At the DFT (r2SCAN) level, ordered MgSb1.5As0.5 (space group Cm) shows a mixing enthalpy with respect to Cmce MgSb2 and Cmce MgAs2 of 8.182 meV/atom.